First-principles data

Task: estimate the r2SCAN meta-GGA result for Al3PAs2 (space group Imm2) (-1.5% uniaxial strain along [010]).
Answer: hole eff. mass (directional harmonic avg.) 0.302 m0

Q: What does DFT-LDA give for ordered Mg0.75Zn0.25O (space group P3m1)?
A: The hole eff. mass (directional harmonic avg.) is 1.002 m0.

Task: estimate the GGA-PBEsol result for AgReS4 (space group I41/amd).
Answer: hole eff. mass (directional harmonic avg.) 1.748 m0

Q: What does LDA (VWN) give for HfSeS (space group P-3m1) (ε_biax = +1.5% in the (0001) plane) (remark: doubtful: the gap is so narrow that the bands may be inverted)?
A: The hole eff. mass (directional harmonic avg.) is 0.251 m0.

Task: estimate the LAK result for ordered Sn0.5Si0.5C (space group R3m).
Answer: hole eff. mass (directional harmonic avg.) 0.409 m0

Task: estimate the SCAN result for MgSO4 (space group Cmcm) (uniaxial [010] strain of -2.25%, laterally clamped).
Answer: hole eff. mass (directional harmonic avg.) 2.029 m0

Q: What does GLLB-SC give for Zn8S5Se3 (space group P3m1) (+2% biaxial strain in the (0001) plane)?
A: The hole eff. mass (directional harmonic avg.) is 0.474 m0.

Q: What does GGA-PBEsol give for In2GaP3 (space group P3m1)?
A: The hole eff. mass (directional harmonic avg.) is 0.142 m0.

Q: What does GGA-PBEsol give for Ruddlesden–Popper Na2La2Ti3O10 (remark: doubtful)?
A: The hole eff. mass (directional harmonic avg.) is 1.651 m0.

Task: estimate the GGA-PBE result for ordered Ba0.5Sr0.5ZrO3 (space group Cmcm) (remark: doubtful).
Answer: hole eff. mass (directional harmonic avg.) 2.131 m0

Task: estimate the r2SCAN meta-GGA result for ordered Hf0.5Zr0.5GeO4 (space group P2) (under +2.25% shear between [010] and [001]).
Answer: hole eff. mass (directional harmonic avg.) 1.679 m0, strain energy Es 0.998 meV atom⁻¹ and σ_shear 1.293 GPa

Q: What does GGA-PBEsol give for CaF2 (space group Fm-3m) (ε_biax = -1% in the (001) plane)?
A: The hole eff. mass (directional harmonic avg.) is 1.919 m0.